Simulation summary

tetragonal YGe2TaO8 (I-4m2)
functional: PBE0@PBE
computed smallest direct gap: 6.239 eV

hexagonal Sn6SiO8 (P6_3mc)
functional: GGA-PBE
computed smallest direct gap: 1.900 eV

Sr2HfSnO6 (P4/m), at 8 GPa
functional: GGA-PBEsol
computed smallest direct gap: 4.419 eV

MnSbO3 (C2/c), spins alternating (100) planes
functional: HSE06 hybrid DFT
computed smallest direct gap: 2.459 eV
largest spin moment on one atom: 3.741 μB

orthorhombic ordered Ta1.5Nb0.5O5 (Amm2), pressurized to 3 GPa
functional: PBE0@PBE
computed smallest direct gap: 5.669 eV

cuprite (copper(I) oxide)
functional: HSE03
computed smallest direct gap: 1.824 eV
expt.: band gap = 2.1 eV (298 K)

orthorhombic BTO (BaTiO3) (Amm2), -2.4% equibiaxial strain in (100)
functional: GW (G0W0@PBEsol)
computed smallest direct gap: 4.047 eV
expt.: unstrained BaTiO3 (tetragonal, P4mm): smallest direct gap = 3.05 eV (single crystal, 298 K, from k^2 extrapolation, optical absorption edge)

TiSn3O8 (Immm)
functional: GGA-PBEsol
computed smallest direct gap: 1.625 eV

zinc-blende tin carbide (F-43m)
functional: GGA-PBEsol
computed smallest direct gap: 0.812 eV

orthorhombic ordered Sc0.75Al0.25N (Cmmm), -1.6% equibiaxial strain in (001)
functional: HSEsol
computed smallest direct gap: 1.071 eV

trigonal ordered Zr0.5Ti0.5S2 (P-3m1), +2.4% biaxial strain parallel to (0001), zero out-of-plane strain
functional: HSE06 hybrid DFT
remark: doubtful: the step to a band edge, which was taken from another method's bands, may not hold here
computed smallest direct gap: 0.997 eV

trigonal GeSi5 (P-3m1)
functional: HSE06 hybrid DFT
computed smallest direct gap: 1.496 eV